Simulation summary

MIM structure with a monoclinic HfO2(001) dielectric and TiN(111) electrodes, O atom (bonded to 3 Hf at 2.02 to 2.20 Å; 2.4 Å from the defect's centre; 3.2 Å into the monoclinic HfO2(001) from the electrode's outer plane) at an O vacancy (0.9 Å outside the electrode's outer plane) in a stack; r2SCAN ΔSCF (remark: atoms' shifts narrowly missed their lab check; one small model of the interface); core-level O 1s binding-energy shift (relative to the same atom without the defect) 0.10 eV
amorphous Al2O3 with a surface OH density of 7.2 nm⁻², O atom (bonded to C and Ti, and to Al of the surface; O-C 1.45 Å, O-Ti 1.95 Å, O-surface Al 1.84 Å) of intact adsorbed Ti(OiPr)4, coverage 0.45 × 10¹⁴ cm⁻²; PBEsol ΔSCF on r2SCAN+rVV10 geometries (remark: not checked against measurements; one small patch, and a learned potential made the glass; the surface is metastable, as it has a lower form; a bond of the surface opens); core-level O 1s binding-energy shift (relative to O bonded to C and Ti in gaseous Ti(OiPr)4) 1.02 eV
bixbyite scandium oxide, Zr at the Sc position adjacent to Al at the Sc position, charge -1, on the Sc site with 6 O at 2.12 Å and the Sc site with 6 O at 2.08 to 2.16 Å, atom: O with 1 Al at 1.99 Å, 2 Sc at 2.12 to 2.18 Å and 1 Zr at 2.22 Å, 2.0 Å from the defect; PBEsol ΔSCF on r2SCAN geometries (remark: such values missed their lab check); core-level O 1s binding-energy shift (relative to the perfect crystal) -0.14 eV
rutile TiO2 [P42/mnm], Ir on Ti's site, charge -1, atom: O with 2 Ti at 1.93 Å and 1 Ir at 2.00 Å, 2.0 Å from the defect; r2SCAN ΔSCF (remark: such values missed their lab check); core-level O 1s binding-energy shift (relative to the perfect crystal) 0.31 eV; initial-state part of the O 1s shift (relative to the perfect crystal) 0.36 eV; final-state (screening) part of the O 1s shift (relative to the perfect crystal) -0.05 eV
MIM structure with a monoclinic ZrO2(010) dielectric, TiN(001) electrodes and 5.5 × 10¹⁴ cm⁻² of excess O, O atom (bonded to 1 Ti at 1.95 Å and 2 Zr at 1.99 to 2.49 Å; 2.8 Å from the defect's centre; 2.0 Å into the monoclinic ZrO2(010) from the electrode's outer plane) at F on N's site (in the electrode's outer plane) in a stack; LAK ΔSCF on r2SCAN geometries (remark: atoms' shifts narrowly missed their lab check; one small model of the interface; the shift's zero is unsure by a few tenths of an eV); core-level O 1s binding-energy shift (relative to the mean line 3 to 5.5 Å from the metal in the monoclinic ZrO2(010) without the defect) -0.84 eV
amorphous Al2O3 film on amorphous InGaZnO4, O atom (bonded to 1 Al at 1.81 Å and 2 Ga at 1.88 to 1.94 Å; 4.5 Å from the defect's centre; 0.1 Å into the amorphous Al2O3 from the interface) at an O vacancy (charge +2; 0.2 Å into the amorphous InGaZnO4 from the interface) in a stack; HSE06 ΔSCF (remark: atoms' shifts narrowly missed their lab check; one small model of the interface; includes a wider rearrangement of the stack; not converged with the cell's size); core-level O 1s binding-energy shift (relative to the same atom without the defect) 0.77 eV
ZrSiO4 (zirconium silicate) [I41/amd, No. 141], O-site vacancy adjacent to F at the O position, charge -1, atom: O with 1 Si at 1.60 Å and 2 Zr at 2.04 to 2.70 Å, 4.2 Å from the defect; r2SCAN ΔSCF (remark: such values missed their lab check); core-level O 1s binding-energy shift (relative to the perfect crystal) -0.88 eV; initial-state part of the O 1s shift (relative to the perfect crystal) -0.84 eV; final-state (screening) part of the O 1s shift (relative to the perfect crystal) -0.04 eV
low-cristobalite SiO2 (101) facet carrying trimethylsilyloxy groups at 2.4/nm² and OH at 2.4/nm², O atom (in a molecule with no bond to the surface; bonded to C and Si; one of 3 alike) of intact adsorbed (3-aminopropyl)triethoxysilane, coverage 0.61 × 10¹⁴ cm⁻²; r2SCAN ΔSCF on r2SCAN+rVV10 geometries (remark: not checked against measurements; one of several forms of this termination); core-level O 1s binding-energy shift (relative to O bonded to C and Si in gaseous APTES) -0.31 eV; initial-state part of the O 1s shift (relative to O bonded to C and Si in gaseous APTES) 0.29 eV; final-state (screening) part of the O 1s shift (relative to O bonded to C and Si in gaseous APTES) -0.60 eV
monoclinic hafnium oxide, Si at the Hf position adjacent to Lu at the Hf position, charge -1, atom: O with 1 Si at 1.63 Å, 1 Hf at 2.04 Å and 1 Lu at 2.25 Å, 1.6 Å from the defect; PBEsol ΔSCF on r2SCAN geometries (remark: such values missed their lab check); core-level O 1s binding-energy shift (relative to the same site in the perfect crystal) 0.60 eV; core-level O 1s binding-energy shift (relative to the mean over O's sites in the perfect crystal) 0.37 eV
amorphous La2O3 film on amorphous HfO2, O atom (bonded to 4 La at 2.30 to 3.02 Å; 2.8 Å from the defect's centre; 3.0 Å into the amorphous La2O3 from the interface) at an O vacancy (charge 0; 3.5 Å into the amorphous La2O3 from the interface) in a stack; HSE06 ΔSCF (remark: atoms' shifts narrowly missed their lab check; one small model of the interface; includes a wider rearrangement of the stack; atoms move off their sites; the atoms were relaxed in a higher electronic state); core-level O 1s binding-energy shift (relative to the same atom without the defect) -0.32 eV
non-crystalline In–Ga–Zn oxide with [In]:[Ga]:[Zn] = 2:1:3, hydroxyl's O at an O vacancy holding two H (charge +2); r2SCAN ΔSCF (remark: a learned potential made the glass; without the cell's charged background, about 0.2 eV higher per unit of positive charge; some sites include a lasting rearrangement of the glass); core-level O 1s binding-energy shift (relative to its element's mean in the defect-free film, mean over 7 sites) 1.53 eV; core-level O 1s binding-energy shift (relative to its element's mean in the defect-free film, lowest of 7 sites) 1.10 eV; core-level O 1s binding-energy shift (relative to its element's mean in the defect-free film, highest of 7 sites) 1.99 eV
amorphous gallium-zinc oxide (1:1 Ga:Zn), O atom (of a hydroxyl; neighbours Zn at 1.96 Å (which has 4 O), Ga at 2.11 Å (5 O), Zn at 2.27 Å (5 O); H at 0.974 Å; 0.97 Å from the defect) at interstitial H (charge -1; as a hydroxyl; nearest metals Zn at 2.4 Å, Zn at 2.5 Å, Ga at 2.6 Å, Ga at 2.8 Å and Zn at 3.0 Å); r2SCAN ΔSCF (remark: a learned potential made the glass; metals trap two of the electrons; includes a lasting rearrangement of the glass; without the cell's charged background, about 0.2 eV higher per unit of positive charge); core-level O 1s binding-energy shift (relative to its element's mean in the defect-free film) 0.57 eV
4H-SiC substrate with its polar faces covered by nitrided SiO2, O atom (bonded to 1 C at 1.43 Å and 1 Si at 1.62 Å with an angle of 137°; 2.6 Å from the defect's centre; 0.6 Å into the amorphous SiO2 from the interface at the C face (000-1) of 4H-SiC) at interstitial H (charge +1; 0.1 Å into the amorphous SiO2 from the interface at the C face (000-1) of 4H-SiC) in a stack; r2SCAN ΔSCF on HSE06 geometries (remark: atoms' shifts narrowly missed their lab check; one small model of the interface); core-level O 1s binding-energy shift (relative to the same atom without the defect) 0.58 eV
amorphous In-Ga oxide (In:Ga = 1:5), O atom (neighbours Ga at 1.84 Å (which has 4 O), Ga at 1.89 Å (4 O), Ga at 1.95 Å (5 O); 2.71 Å from the defect) at an O vacancy (charge 0; the missing O was bonded to 3 Ga; nearest metals Ga at 1.5 Å, Ga at 1.8 Å, Ga at 2.4 Å, Ga at 2.9 Å and In at 3.6 Å); r2SCAN ΔSCF (remark: not checked against measurements; a learned potential made the glass); core-level O 1s binding-energy shift (relative to its element's mean in the defect-free film) 1.00 eV
a-Ga2O3, O atom (neighbours Ga at 1.77 Å (which has 4 O), Ga at 1.90 Å (5 O), Ga at 1.97 Å (6 O); 2.58 Å from the defect) at interstitial H (charge -1; as H on metal; nearest metals Ga at 1.6 Å, Ga at 2.0 Å, Ga at 3.1 Å, Ga at 3.6 Å and Ga at 3.6 Å); HSE06 ΔSCF on r2SCAN geometries (remark: not checked against measurements; a learned potential made the glass; usually not the lowest form at this charge; without the cell's charged background, about 0.2 eV higher per unit of positive charge); core-level O 1s binding-energy shift (relative to its element's mean in the defect-free film) -0.58 eV
(100)-oriented Si0.5Ge0.5 with a bare surface (tilted dimers, p(2×2) superstructure), O atom (in OH; bonded to H, and to Si and Ge of the surface) of reacted H2O2 (split into OH (on Ge and Si) and OH (on Si)), coverage 0.82 × 10¹⁴ cm⁻²; HSE06 ΔSCF on r2SCAN+rVV10 geometries (remark: not checked against measurements; one random arrangement of the alloy; other products may be lower); core-level O 1s binding-energy shift (relative to O bonded to H and O in gaseous H2O2) -2.88 eV